Simulation summary

glassy Si-C (38 at.% C, balance Si, mass density 2.555 g cm⁻³) by r²SCAN+rVV10 (remark: a learned potential made the glass) -> harmonic heat capacity (100 K) 0.206 J/(g K), harmonic heat capacity (150 K) 0.384 J/(g K), harmonic heat capacity (200 K) 0.538 J/(g K), harmonic heat capacity (250 K) 0.661 J/(g K), harmonic heat capacity (300 K) 0.757 J/(g K), harmonic heat capacity (400 K) 0.885 J/(g K)